Simulation summary

Within RPBE//r2SCAN+rVV10, the reaction N2H4(g) + Cl* → N2H3* + HCl(g) (exchange with a surface group; the molecule's H atom bonds to the surface group's Cl atom, and the rest of the molecule stays on the surface) at a surface Ga atom on GaN(0001) with co-adsorbed H on surrounding sites (H on three top atoms in four, a neighbouring Ga bears H, 1.05 nm² cell) (remark: not checked against measurements) is found to have an E_ads of the unreacted molecule (negative = bound) of -1.34 eV and a net reaction energy including product desorption, from separated reactants to separated products of 0.26 eV.

atomic F adsorbed on Ru(0001) precovered with 3.9 CN per nm² (1.02 nm² cell) was studied in RPBE//rev-vdW-DF2 (remark: the same calculation in rev-vdW-DF2 missed its lab check on clean surfaces), where its adsorption energy E_ads (negative = bound) equals -3.49 eV and its change in adsorption energy relative to the clean surface (positive = weaker binding) equals 0.25 eV.

a shorted capacitor of polar (Pca21) ZrO2 (001) between Ti-ended TiN(111) electrodes (8 cation planes thick, rock-salt TiN strained to fit the film, abrupt single-domain model, polarization counted from cubic fluorite, with 1/2 O removed for each outermost cation at its top interface, polarized toward the top interface) was studied in RPBE on r2SCAN+rVV10 geometries (remark: the same calculation in HSE06 missed its lab check; a band edge is near the Fermi level in r2SCAN+rVV10, so carriers may spill into the film; electrons in the film probably pin an interface's barrier), where its φ_Bn at the interface where P points from the electrode into the film equals 0.75 eV, its E_C − E_F at the interface that the polarisation points towards equals 0.20 eV, its p-type SBH (polarization away from the interface) equals 3.21 eV and its E_F − E_V at the interface that the polarisation points towards equals 3.76 eV.

S_O near the amorphous HfO₂/WS₂ monolayer heterointerface (0.7 Å into the amorphous HfO2 from interface 1, at a site bonded to 2 Hf) was studied in HSE06+D3(BJ) (remark: one site in one model; a metastable level; this method missed its lab check), where its +1/0 transition energy above the valence-band top of single-layer WS₂ equals 0.33 eV, its (+1/0) defect level below E_C of 1L WS₂ equals 1.74 eV, its thermodynamic charge-state transition energy (+1/0) measured from the valence band top of amorphous HfO₂ equals 1.59 eV and its (+1/0) charge transition level below the CBM of amorphous HfO₂ equals 3.96 eV.

Within ωB97M-V//ωB97X-D3(BJ), the gas-phase reaction WO₂Cl₂ + HN(CH₃)₂ → WO₂(N(CH₃)₂)Cl + HCl (remark: this method missed its lab check on activation energies) is found to have an enthalpic barrier at 298 K from infinitely separated reactants along the singlet reaction path of 36.9 kJ/mol.

outward diffusion of S at the Cu(100) surface (1.7 S atoms/nm², from its most stable site 2.15 to 4.3 Å deep to that on the surface) was studied in BEEF-vdW on rescaled rev-vdW-DF2 geometries (remark: not checked against measurements; the saddle leads to a state with a displaced host atom), where its energy barrier for the entire pathway, neglecting zero-point vibrational energy equals 0.08 eV.

An unsupported (112) film with a thickness of 0.41 nm, made of tetragonal Pt₂Si (I4/mmm, no. 139) (2 atomic layers, 300 K, current along [11-1]) was studied in r2SCAN meta-GGA (remark: not checked against measurements), where its ballistic-limit G/W (chemical potential shift Δμ = -0.2 eV) equals 5.67 G₀/nm, its ballistic-limit G/W (chemical potential shift Δμ = -0.1 eV) equals 5.46 G₀/nm, its ballistic-limit G/W (chemical potential shift Δμ = +0.1 eV) equals 5.90 G₀/nm and its ballistic-limit G/W (chemical potential shift Δμ = +0.2 eV) equals 5.77 G₀/nm.

Within transition-state theory on rev-vdW-DF2//r2SCAN+rVV10, the reaction H2(g) + CH3* → H* + CH4(g) (exchange with a surface group; the molecule's H atom bonds to the surface group's C atom, and the rest of the molecule stays on the surface) at a surface Al atom on otherwise clean (110)-oriented AlAs surface (a neighbouring As bears H, 1.36 nm² cell) (remark: not checked against measurements) is found to have a log rate (base 10, s⁻¹ per free site) with the gas at 1 Torr as the initial state, at 400 °C of -4.8, a log rate (base 10, s⁻¹ per free site) with the gas at 1 Torr as the initial state, at 550 °C of -3.3 and a log rate (base 10, s⁻¹ per free site) with the gas at 1 Torr as the initial state, at 700 °C of -2.3.

An In atom (bonded to 6 O; 3.97 Å from the defect) at an O vacancy with one H 3.3 Å away (charge -1; as H on metal; the missing O was bonded to 3 In and 1 Zn; the metals nearest to the vacant site are In at 1.7 Å, In at 2.1 Å, In at 2.5 Å, In at 2.7 Å and Zn at 3.7 Å) in a-InGaZnO (In:Ga:Zn = 3:1:2) was studied in LAK on r2SCAN geometries (remark: such values missed their lab check, which had only other elements; a learned potential made the glass; it may ionize in a larger cell; metals trap two of the electrons, and in HSE06 such forms are almost never as stable as charge +1), where its ¹¹⁵In NMR quadrupolar coupling parameter C_Q equals -263 MHz.

GaAlAs2 (P-4m2) with Cd on 6.25% of the Al sites (6.8×10²⁰ cm⁻³) (ordered alloy, periodic array of neutral dopants, at the undoped r2SCAN lattice, no spin-orbit coupling) was studied in r2SCAN meta-GGA (remark: not checked against measurements), where its calculated E_C − E_V of the undoped host equals 1.448 eV.

A surface Co atom (bonded to 9 Co, and to N of the adsorbate; 0.2 Å above the adsorbate-free surface's top heavy atom) beside reacted SiMe3(NHSiMe3) (split into C5H16NSi2 (on Co) and CH3 (on Co)) on clean (0001) surface of cobalt (coverage 0.68 per nm²) was studied in r2SCAN on r2SCAN+rVV10 geometries (remark: other products may be lower), where its Co Bader charge (ground state) equals 0.16 e, its atoms-in-molecules (AIM) charge on Co with the core vacancy present and its charge counted equals 0.04 e, its ground-state spin moment localized on Co equals 1.80 Bohr magnetons and its Co local magnetic moment (spin part, with core hole) equals 0.50 Bohr magnetons.

Within RPBE on rescaled r2SCAN geometries, an interstitial O atom (Oᵢ) in cubic PtAl₂ (Fm3̄m, no. 225) (most stable site, O taken from H2O with release of H2) (remark: not checked against measurements; the lowest interstitial has a host atom off its site, which may take a high barrier to reach; in the undisturbed crystal it would dissolve less, bind to vacancies more strongly and perhaps move faster) is found to have an energy of solution ΔE_sol (ZPE not included) of 0.64 eV and a solution energy including r2SCAN zero-point energy of 0.41 eV.

Fe on the La site (FeLa) in hexagonal La₂O₃ (net spin 4 μB at charge -1 and 3 μB at charge -2) was studied in DD-r2SCAN (remark: it has rearranged away from the named sites), where its transition level ε(-/2-) measured from the VBM equals 5.05 eV and its transition level ε(-/2-) measured down from the CBM equals 0.98 eV.

GaSb:Te (F-43m, N_Te = 2.7×10²⁰ cm⁻³, 1.56% of Sb sites) (periodic array of neutral dopants, at the undoped r2SCAN+rVV10 lattice, no spin-orbit coupling) was studied in LAK on r2SCAN geometries (remark: not checked against measurements), where its number of delocalised electrons contributed per dopant equals 1.

Within DD-r2SCAN, Li on the Zn site adjacent to Sn on the In site (LiZn–SnIn) in monoclinic InGaZnO₄ (P2/m, no. 10) (with its cations ordered, on the In site with 6 O neighbours at a mean 2.19 Å, net spin 1 μB at charge +1 and 0 μB at charge 0, in a metastable form at charge +1) (remark: the pair isn't bound at some charges; such values missed their lab check) is found to have a vertical emission energy for radiative capture of an electron by the defect in charge state +1 of 1.89 eV and a vertical excitation energy from the VBM to the defect level, initial charge state +1 of 2.19 eV.

Within HSE06 on r2SCAN geometries, an O atom (bonded to 1 In and 2 Ga; 3.73 Å from the defect) at interstitial H (charge +1; as a hydroxyl; nearest metals Ga at 2.4 Å, Ga at 2.6 Å, Ga at 2.9 Å, Ga at 2.9 Å and In at 3.1 Å) in amorphous In-Ga mixed oxide with a molar In-to-Ga ratio of 1:5 (remark: such values missed their lab check; a learned potential made the glass; includes a lasting rearrangement of the glass) is found to have a NQCC C_Q for ¹⁷O of -4.47 MHz.

Within r2SCAN meta-GGA, the 36 In atoms in amorphous In-Ga mixed oxide with a molar In-to-Ga ratio of 1:1 (defect-free, quenched sample 5) (remark: not checked against measurements; a learned potential made the glass) is found to have an average initial-state In 1s binding energy shift of the 20 atoms coordinated by 5 O, relative to the average over all In atoms of 0.09 eV and an average initial-state In 1s binding energy shift of the 15 atoms coordinated by 6 O, relative to the average over all In atoms of -0.16 eV.

Ni on the Zn site (NiZn) in cubic ordered ZnSe₀.₂₅S₀.₇₅ (P4̄3m, no. 215) (an ordered alloy) was studied in r2SCAN meta-GGA, where its r_min(Ni–S), charge state q = +1 equals 2.26 Å, its distance of the Ni atom from the lattice site, charge +1 equals 0.01 Å, its r_min(Ni–S), charge state q = 0 equals 2.28 Å, its distance of the Ni atom from the lattice site, charge 0 equals 0.15 Å, its r_min(Ni–S), charge state q = -1 equals 2.27 Å and its distance of the Ni atom from the lattice site, charge -1 equals 0.13 Å.

Within r2SCAN on r2SCAN+rVV10 geometries, a surface Co atom (bonded to 7 Si, and to Ti of the adsorbate; 0.5 Å below the adsorbate-free surface's top heavy atom) beside intact adsorbed TiBr4 on bare CoSi2(111), ending in a Si-Co-Si trilayer (coverage 0.91 per nm²) (remark: partly dissociated, with a bond stretched by over 18%; at best metastable, as a reacted form is lower) is found to have a Co Bader charge (ground state) of -1.22 e and an atoms-in-molecules (AIM) charge on Co with the core vacancy present and its charge counted of -0.92 e.

Within r2SCAN on HSE06 geometries, S on C's site next to interstitial F in 4H-SiC (P63mc) (4H polytype, charge 0, spin 1/2, on the hexagonal site of C, about Cs symmetry, nucleus: S with 4 Si at 2.16 to 2.25 Å and 1 F at 2.26 Å, part of the defect, 2.16 Å from the atom with the most spin) (remark: probably depends on the cell's size) is found to have a ³³S nuclear quadrupole coupling constant of 5.47 MHz and an atomic spin population (Voronoi partitioning) of 0.022 electrons.

Within PBEsol on r2SCAN geometries, vanadium on the Si site in orthorhombic NiSi (Pnma, no. 62) (remark: not checked against measurements) is found to have a dissolution energy of V with elemental bulk V and Si as reference states of 1.96 eV.

Within r2SCAN ΔSCF on r2SCAN+rVV10 geometries, a surface Mg atom (bonded to 5 O, and to F of the adsorbate; 0.1 Å above the adsorbate-free surface's top heavy atom; one of 4 alike) beside intact adsorbed MoF6 on bare MgO (100) substrate (coverage 0.71 per nm²) (remark: its lab check passed, but had no case like this; a bond of the surface opens) is found to have a ΔBE(Mg 2p3/2) vs. the substrate peak of 0.75 eV, a Mg 2p3/2 core-level shift excluding final-state screening, relative to the same line of the substrate of 0.55 eV and a final-state contribution to the Mg 2p3/2 core-level shift relative to the substrate peak of 0.20 eV.

Within HSE06 hybrid DFT, oxygen vacancy with incorporated fluorine near the interface between amorphous HfO₂ and the amorphous Al₂O₃ beneath it (1.9 Å into the amorphous HfO2 from interface 1) (remark: one site in one model; a metastable level; this method missed its lab check) is found to have a thermodynamic charge-state transition energy (0/-1) measured from the valence band top of amorphous HfO₂ of 4.43 eV.

Within RPBE//rev-vdW-DF2, SiH2Cl2 adsorbed on Ni-terminated δ-Ni2Si(100) (axes b < a < c) precovered with 22.9 Ni per nm² (1.05 nm² cell) (remark: the same calculation in rev-vdW-DF2 missed its lab check on clean surfaces; an adsorbed state may be short-lived; it may split as it lands; it binds differently on the clean surface) is found to have a change in adsorption energy relative to the clean surface (positive = weaker binding) of 0.99 eV.

Within LAK on r2SCAN geometries, a Zn atom (bonded to 4 O at 1.89 to 2.24 Å) in a-InGaZnO (In:Ga:Zn = 1:2:1) (defect-free, quenched sample 8) (remark: such values missed their lab check; a learned potential made the glass) is found to have a ⁶⁷Zn quadrupole coupling C_Q (eQV_zz/h) of 31.1 MHz.

Within r2SCAN+rVV10//rev-vdW-DF2, SiH4 adsorbed on Ru/Si-terminated CsCl-type RuSi(110) precovered with 2.1 tmm per nm² (0.97 nm² cell, tmm: trimethylenemethane) (remark: the same calculation in rev-vdW-DF2 missed its lab check on clean surfaces; it may split as it lands) is found to have an adsorption energy E_ads (negative = bound) of -1.78 eV.

Within r2SCAN molecular dynamics, the recoil ejection of TiO3 from the surface of bare TiN(100) modified by 2:1 O-for-N replacement (2.8/nm²) (kick along the outward normal to the group TiO3 as a whole with ligands that it shared with its neighbours, which has 3 Ti-N and 8 O-Ti bonds to the surface and whose Ti lies 1.64 Å below the highest atom, 0.71 nm² cell at 0 K, one trajectory after a recoil of 19.26 eV) is found to have a kinetic energy of TiO₃ along the surface normal at t = 98.7 fs of 1.81 eV, a kinetic energy of TiO₃ along the surface normal at t = 127.68 fs of 1.22 eV and a kinetic energy of TiO₃ along the surface normal at t = 161.36 fs of 1.09 eV.

Within LAK on r2SCAN geometries, an O atom (bonded to 3 Ga and 1 Zn; to 2 Ga and 1 Zn without the defect; 2.44 Å from the defect) at interstitial H (charge -1; as H on metal; nearest metals Ga at 1.6 Å, Ga at 2.3 Å, Ga at 2.6 Å, Ga at 3.0 Å and Ga at 3.2 Å) in amorphous Ga-Zn oxide (Ga:Zn = 5:1) (remark: such values missed their lab check; a learned potential made the glass; usually not the lowest form at this charge) is found to have a NQCC C_Q for ¹⁷O of 3.29 MHz.

Nb on the Al site (NbAl) in normal spinel MgAl₂O₄ (with the pure elements as reservoirs) was studied in HSE06 hybrid DFT (remark: a hybrid suits this metal reservoir poorly; not checked against measurements), where its ΔH_f (E_F = E_VBM + E_g/2) equals 2.91 eV, its q minimizing the formation energy E_f(q) at E_F = E_g/2 above the VBM equals 1 e, its ΔE_f(q = +2) with the Fermi energy at the VBM equals -3.96 eV, its ΔE_f(q = +1) with the Fermi energy at the VBM equals -0.68 eV, its ΔE_f(q = 0) with the Fermi energy at the VBM equals 3.83 eV and its ΔE_f(q = -1) with the Fermi energy at the VBM equals 9.57 eV.

Within r2SCAN with HSE06 band edges, Cu on the Y site (CuY) in YAG (Y₃Al₅O₁₂) (remark: less sure for a partly filled d or f shell; the host's gap may be too narrow; this method missed its lab check) is found to have a transition level ε(0/-) measured from the VBM of 1.67 eV, a transition level ε(0/-) measured down from the CBM of 4.59 eV, a transition level ε(-/2-) measured from the VBM of 4.07 eV and a transition level ε(-/2-) measured down from the CBM of 2.18 eV.

Within r2SCAN+rVV10//rev-vdW-DF2, IrF₆ adsorbed on the Ir(211) surface precovered with 6.4 × 10^14 CH₃/cm² (1.09 nm² cell) (remark: the same calculation in rev-vdW-DF2 missed its lab check on clean surfaces) is found to have an adsorption energy E_ads (negative = bound) of -2.98 eV.

Within r2SCAN molecular dynamics, one impact of a neutral 15 eV Ar atom on monolayer WS₂ (incident along the normal, on a line that passes 0.49 Å from S at the top and 1.42 Å from W 1.6 Å below the top, slab at 0 K, depths below the host's highest atom, negative above it) (remark: one trajectory, not a mean) is found to have a projectile depth d(t = 1.3 fs) of -3.69 Å, a projectile depth d(t = 8.9 fs) of -3.04 Å, a projectile depth d(t = 16.7 fs) of -2.39 Å, a projectile depth d(t = 25.1 fs) of -1.75 Å, a projectile depth d(t = 29.3 fs) of -1.51 Å and a projectile depth d(t = 42.4 fs) of -1.15 Å.